Compound & Case & Functional & Remark & E$_⊥$ of the departing fragment at 179.74 fs [eV] & E$_⊥$ of the departing fragment at 227.74 fs [eV] & E$_⊥$ of the departing fragment at 296.69 fs [eV] & E$_⊥$ of the departing fragment at 376.18 fs [eV] & E$_⊥$ of the departing fragment at 436.18 fs [eV] & E$_⊥$ of the departing fragment at 505.14 fs [eV] \\
\hline
amorphous HfO2 with 6.7 OH per nm², then modified (OH replaced by Cl: 6.7 per nm²) & recoil ejection of HfCl from the surface, kick along the outward normal to the group HfCl as a whole with ligands that it shared with its neighbours, which has 3 Hf-O, 3 Hf-Cl and 1 Cl-Hf bonds to the surface and whose Hf lies 3.66 Å below the highest atom, 1.19 nm² cell at 0 K, one trajectory after a recoil of 15.38 eV, the departing fragment being the kicked atoms with any ligands that hung on them, less any that have broken away & r2SCAN molecular dynamics & may be off, as the trajectory didn't conserve energy well; a learned potential made the glass & 1.22 & 1.05 & 0.58 & 0.49 & 0.60 & 0.93 \\